Simulation summary

According to DFT (r2SCAN), an O atom (bonded to 2 In and 1 Ga; 3.53 Å from the defect) at an O vacancy holding one H (charge -1; as H on metal; the missing O was bonded to 2 In and 2 Ga; nearest metals In at 1.6 Å, In at 2.1 Å, Ga at 2.2 Å, Ga at 2.3 Å and Zn at 3.4 Å) in amorphous 2:3:1 indium-gallium-zinc oxide (remark: such values missed their lab check; a learned potential made the glass; metals trap two of the electrons, and in HSE06 such forms are almost never as stable as charge +1) has a ¹⁷O quadrupole coupling constant (C_Q) of 4.07 MHz and a quadrupolar asymmetry of 0.46.
At the LAK on r2SCAN geometries level, an O atom (bonded to 1 In and 2 Ga; 2.50 Å from the defect) at interstitial H (charge -1; as H on metal; nearest metals In at 1.8 Å, Ga at 2.3 Å, Ga at 2.5 Å, In at 3.0 Å and In at 3.1 Å) in amorphous In-Ga oxide (In:Ga = 1:2) (remark: such values missed their lab check; a learned potential made the glass; usually not the lowest form at this charge) shows a ¹⁷O quadrupole coupling constant (C_Q) of 6.57 MHz.
At the HSE06 on r2SCAN geometries level, an O atom (bonded to 2 In and 2 Ga at 1.94 to 2.24 Å) in amorphous 3:1:1 indium-gallium-zinc oxide (defect-free, quenched sample 7) (remark: such values missed their lab check; a learned potential made the glass) shows a ¹⁷O quadrupole coupling constant (C_Q) of 1.85 MHz.
At the HSE06 on r2SCAN geometries level, an O atom (bonded to 3 Ga at 1.83 to 2.04 Å) (the lower in coupling of 2 such) in non-crystalline In-Ga oxide of metal composition In:Ga = 1:5 (defect-free, quenched sample 3) (remark: such values missed their lab check; a learned potential made the glass) shows a ¹⁷O quadrupole coupling constant (C_Q) of 5.71 MHz.
According to DFT (r2SCAN), an O atom (bonded to 1 Ga and 2 Zn; 2.87 Å from the defect) at interstitial H (charge -1; as H on metal; nearest metals Zn at 1.6 Å, Zn at 2.2 Å, Zn at 2.4 Å, Zn at 2.8 Å and Ga at 2.8 Å) in amorphous Ga-Zn oxide (Ga:Zn = 1:1) (remark: such values missed their lab check; a learned potential made the glass; usually not the lowest form at this charge; includes a lasting rearrangement of the glass) has a ¹⁷O quadrupole coupling constant (C_Q) of -4.46 MHz and a quadrupolar asymmetry of 0.87.
According to LAK on r2SCAN geometries, an O atom (bonded to 1 In and 3 Zn; 3.10 Å from the defect) at an O vacancy with one H 2.8 Å away (charge -1; as H on metal; the missing O was bonded to 1 In, 1 Ga and 2 Zn; the metals nearest to the vacant site are Ga at 1.5 Å, In at 1.8 Å, Zn at 2.7 Å, Zn at 2.9 Å and Zn at 3.0 Å) in amorphous In-Ga-Zn oxide (In:Ga:Zn = 3:1:2) (remark: such values missed their lab check; a learned potential made the glass; it may ionize in a larger cell; metals trap two of the electrons, and in HSE06 such forms are almost never as stable as charge +1) has a ¹⁷O quadrupole coupling constant (C_Q) of 4.45 MHz.
According to LAK on r2SCAN geometries, an O atom (bonded to 2 Ga and 1 Zn; 3.33 Å from the defect) at interstitial H (charge +1; as a hydroxyl; nearest metals Zn at 2.5 Å, Ga at 2.7 Å, In at 2.8 Å, Zn at 3.0 Å and Zn at 3.1 Å) in amorphous 1:3:6 indium-gallium-zinc oxide (remark: such values missed their lab check; a learned potential made the glass) has a ¹⁷O quadrupole coupling constant (C_Q) of 4.42 MHz.
At the HSE06 on r2SCAN geometries level, an O atom (bonded to 2 In and 1 Ga; 2.69 Å from the defect) at interstitial H (charge +1; as a hydroxyl; nearest metals Ga at 2.5 Å, In at 2.6 Å, Ga at 2.6 Å, In at 2.7 Å and In at 2.8 Å) in amorphous 3:2:1 indium-gallium-zinc oxide (remark: such values missed their lab check; a learned potential made the glass) shows a ¹⁷O quadrupole coupling constant (C_Q) of 5.04 MHz.
At the HSE06 on r2SCAN geometries level, an O atom (bonded to 4 In; 2.50 Å from the defect) at interstitial H (charge -1; as H on metal; nearest metals In at 1.8 Å, In at 2.0 Å, In at 3.1 Å, In at 3.2 Å and In at 3.2 Å) in amorphous In2O3 (remark: such values missed their lab check; a learned potential made the glass; usually not the lowest form at this charge) shows a ¹⁷O quadrupole coupling constant (C_Q) of 2.02 MHz.
According to DFT (r2SCAN), an O atom (bonded to 2 Ga and 1 Zn; 3.72 Å from the defect) at interstitial H (charge -1; as a hydroxyl; nearest metals Ga at 2.4 Å, Ga at 2.4 Å, In at 2.8 Å, Ga at 2.9 Å and Ga at 3.0 Å) in amorphous 1:2:1 indium-gallium-zinc oxide (remark: such values missed their lab check; a learned potential made the glass; it may ionize in a larger cell; metals trap two of the electrons, and in HSE06 such forms are almost never as stable as charge +1; includes a lasting rearrangement of the glass) has a ¹⁷O quadrupole coupling constant (C_Q) of 5.80 MHz and a quadrupolar asymmetry of 0.51.
According to DFT (r2SCAN), an O atom (bonded to 3 In and 1 Ga; 3.81 Å from the defect) at an O vacancy (charge 0; the missing O was bonded to 1 In and 2 Ga; nearest metals In at 1.6 Å, Ga at 1.7 Å, Ga at 2.2 Å, Zn at 3.4 Å and Zn at 3.5 Å) in amorphous 2:1:1 indium-gallium-zinc oxide (remark: such values missed their lab check; a learned potential made the glass) has a ¹⁷O quadrupole coupling constant (C_Q) of 2.75 MHz and a quadrupolar asymmetry of 0.61.
According to LAK on r2SCAN geometries, an O atom (bonded to 1 Ga and 3 Zn; 2.59 Å from the defect) at an O vacancy holding one H (charge -1; as H on metal; the missing O was bonded to 1 In and 2 Zn; nearest metals Zn at 1.2 Å, In at 1.8 Å, Zn at 2.0 Å, Zn at 3.2 Å and Zn at 3.3 Å) in amorphous 2:1:3 indium-gallium-zinc oxide (remark: such values missed their lab check; a learned potential made the glass; it may ionize in a larger cell; metals trap two of the electrons, and in HSE06 such forms are almost never as stable as charge +1) has a ¹⁷O quadrupole coupling constant (C_Q) of -2.24 MHz.